PbLaAgSe3 (lead lanthanum silver selenide) in P21/m by HSE06 => computed VBM–CBM gap 2.00 eV
GeSn$_3$S$_6$Te$_2$ in P3m1 by r²SCAN+D3(BJ) => volume 24.3 Å³ per atom
Ga$_2$GeTe in Fdd2, I-42d ordering by PBEsol => volume 26.5 Å³ per atom
ScRh4Al3 in R-3m by HISS => computed VBM–CBM gap 0.00 eV
KAuCdS2 in P2/c, +1% uniaxial strain along [100] by PBEsol => conduction-band effective mass 0.41 m0
Sr$_3$MnN$_3$ in P6$_3$/m, AFM, alternating (0001) planes by mBEEF => electronic density of states near the Fermi level (within about 0.4 eV) 0.416 states/eV per atom, maximum site-projected spin moment 1.466 μ_B
Ag$_2$ScSbSe$_4$ in Cmme by PET-MAD-S 1.6 (machine-learned potential) (remark: without LO-TO splitting) => highest-frequency Γ mode without LO–TO splitting 224 1/cm
KIrS2 in P-3m1 by r²SCAN+D3(BJ) => volume 20.0 Å³ per atom
fcc copper by AM05 => electronic density of states near the Fermi level (within about 0.2 eV) 0.298 states/eV per atom, mean carrier speed at the Fermi energy 10.84 10⁵ m/s, Voigt–Reuss–Hill shear modulus 63.96 GPa, VRH-averaged elastic modulus E 171.2 GPa, stiffness matrix element C11 219.1 GPa, stiffness matrix element C12 154.5 GPa; vs experiment: shear modulus 46 GPa (fcc), Young's modulus 124 GPa (fcc), C11 168.4 GPa (single crystal, 300 K, adiabatic), C12 121.4 GPa (fcc)
CsKRhF$_6$ in P3m1 by HSE06 => magnetic moment 0.11 μB/atom
Ti$_5$NbCo$_6$ in Immm by HSE06 => electronic density of states near the Fermi level (within about 0.4 eV) 0.468 states/eV per atom
Ga2AlN3 in Cm, Cm order with 39% unlike pairs by PBEsol => energy difference ΔE with respect to the Cm arrangement having 44% dissimilar-atom pairs -0.830 meV atom⁻¹
silicon diselenide (SiSe$_2$) in P-3m1, (0001) in-plane biaxial strain of +2.25% by r²SCAN+rVV10 => direction-averaged hole mass m$_h$ (harmonic mean) 0.890 m0, ΔE vs. the undeformed cell 12.85 meV atom⁻¹, mean in-plane stress (negative in compression) 4.124 GPa
LuNi$_4$Ga$_2$Al in R-3m, (10-10) in-plane biaxial strain of -0.5% by HSE06 => electronic density of states near the Fermi level (within about 0.2 eV) 0.342 states/eV per atom, ΔE vs. the undeformed cell 0.421 meV atom⁻¹, mean in-plane stress (negative in compression) -0.914 GPa
LaY2Sc3O9 in Cm by PBE0 => computed VBM–CBM gap 5.64 eV
FeAg$_2$ in Pnma by OFR2 => electronic density of states near the Fermi level (within about 0.4 eV) 0.552 states/eV per atom, spin polarisation of the electronic states near the Fermi level -50.97 %, maximum site-projected spin moment 2.759 μ_B
Mg$_4$CoPd$_2$Ag in R-3m by PBEsol (remark: not the ground state) => volume 15.5 Å³ per atom
Ir3RhCo6 in P3m1 by HSEsol => computed VBM–CBM gap 0.00 eV
CeCdPO in R-3m by MACE-MPA-0 (machine-learned potential) => B$_0$ 82 GPa
Zr$_2$CoSi$_3$ in P6$_3$/mmc by HSE06 => stiffness matrix element C33 389.7 GPa, stiffness matrix element C44 101.4 GPa, Poisson's ratio (Voigt–Reuss–Hill average) 0.243, longitudinal sound velocity v$_l$ (polycrystalline) 7.189 km s⁻¹, polycrystalline shear wave velocity 4.191 km s⁻¹, θ$_D$ from elastic constants 569.5 K
Tl2SbBi in F-43m by PBEsol => enthalpy of formation 0.20 eV per atom
Ag2CdSnSe2Te2 in C2 by r²SCAN => density ρ 5.772 g/cm³, ⟨d$_{NN}$⟩ 2.667 Å
Al$_3$B$_5$N$_8$ in P-6m2 by r²SCAN+D3(BJ) => a-axis length 2.776 Å, cell parameter along the c axis 27.53 Å, density ρ 2.233 g/cm³, ⟨d$_{NN}$⟩ 1.605 Å, minimum first-shell distance around B 1.603 Å, longest B bond length in the first coordination shell 1.603 Å
lead molybdate (PbMoO$_4$) in I4$_1$/amd by r²SCAN-L => computed VBM–CBM gap 3.00 eV